- Rh(111) with a single adatom, added Rh atom (originally bonded to 3 Rh) carrying 2 Cl and 1 PMe3, 1.55 nm² surface cell: r²SCAN+rVV10 (remark: a state may be metastable; its electronic state is in doubt; r2SCAN+rVV10's magnetism here may be an artefact) Bader partial charge on the rhodium atom 0.26 e, total ligand charge by Bader partitioning -0.47 e, outward shift of the Rh atom 0.41 Å, shortest rhodium–surface bond length 2.55 Å, remaining surface coordination of the Rh atom, ligands excluded 2
- zinc-blende GeSi (F-43m), Rh on Si's site: DFT (r2SCAN) Bader charge of the Rh atom in charge state +1 -0.45 e, Bader charge of the Rh atom in charge state 0 -0.51 e, Bader charge of the Rh atom in charge state -1 -0.55 e
- 2H-S2W (P63/mmc, No. 194), Rh_W defect: r²SCAN+rVV10 Bader charge of the Rh atom in charge state 0 0.36 e, Bader charge of the Rh atom in charge state -1 0.33 e, Bader charge of the Rh atom in charge state -2 0.33 e
- zinc-blende GaAs (F-43m), Rh on Ga's site: DFT (r2SCAN) (remark: this charge state isn't settled) Bader charge of the Rh atom in charge state -2 -0.17 e
- hexagonal La2O3 (P-3m1), Rh on La's site: DFT (r2SCAN) Bader charge of the Rh atom in charge state -2 0.47 e, Bader charge of the Rh atom in charge state -4 -0.35 e
- diamond cubic Si, Rh_Si defect: DFT (r2SCAN) (remark: may be far off, from a poor partition) Bader charge of the Rh atom in charge state +1 -1.34 e, Bader charge of the Rh atom in charge state 0 -1.46 e, Bader charge of the Rh atom in charge state -1 -1.47 e
- sinoite (N2OSi2), Rh_Si defect: DFT (r2SCAN) (remark: this charge state isn't settled) Bader charge of the Rh atom in charge state -1 1.11 e, Bader charge of the Rh atom in charge state -2 0.81 e
- tetragonal perovskite BaO3Ti, Rh_Ti defect: DFT (r2SCAN) (remark: the perfect host is probably unstable at 0 K) Bader charge of the Rh atom in charge state +2 1.95 e, Bader charge of the Rh atom in charge state +1 1.79 e, Bader charge of the Rh atom in charge state 0 1.62 e, Bader charge of the Rh atom in charge state -1 1.40 e, Bader charge of the Rh atom in charge state -2 1.13 e
- Rh on Mo's site in free-standing monolayer 2H-MoTe2: hybrid DFT (HSE06) (remark: such sites, shapes and spins missed their lab check) Bader net charge on rhodium in charge state 0 -0.34 e, shortest Rh–Te interatomic distance at charge -1 2.61 Å, Bader net charge on rhodium in charge state -1 -0.32 e
- tetragonal O2Zr, Rh_Zr defect: DFT (r2SCAN) Bader charge of the Rh atom in charge state -3 0.58 e, Bader charge of the Rh atom in charge state -5 -0.14 e